Ga3Al4PAs6 (Cm), Si substituting for Ga (next to 2 As and 2 P), 1 in 6 / PBEsol (remark: doubtful) / energy of substitution: 1.22 eV
Pt₂Al₃ (P3̄m1, #164), platinum-site vanadium, sublattice concentration 1/18 / HSE06 / energy of substitution: 3.23 eV
M-type LuTaO4 (C2/c), Re substituting for Lu, 1 in 4 / MACE-MPA-0+D3(BJ) (machine-learned potential) / energy of substitution: 9.93 eV
Rb₂AcLaSe₄ (P2/m, #10), lanthanum-site barium (BaLa), sublattice concentration 1/4 / HSE06 (remark: doubtful: it includes the strain energy of another functional's geometry) / energy of substitution: 2.77 eV
Pb₄Sn₃Se₂Te₅ (Cm, #8), lead-site indium (InPb) (site 4 of 4), sublattice concentration 1/12 / PET-OMAD-S (machine-learned potential) / energy of substitution: 0.18 eV
Pt₂Al (Pnma, #62), aluminum-site cadmium (CdAl), sublattice concentration 1/8 / PBEsol / energy of substitution: 2.24 eV
La₂STe₂ (Cmc2₁, #36), tellurium-site antimony (SbTe) (10-fold site), sublattice concentration 1/12 / HSE06 / energy of substitution: 2.10 eV
CaAl₂O₄ (monocalcium aluminate) (P2₁/m, #11), oxygen-site hydrogen (HO) (site 3 of 4), sublattice concentration 1/16 / SevenNet-0 (machine-learned potential) / energy of substitution: 5.85 eV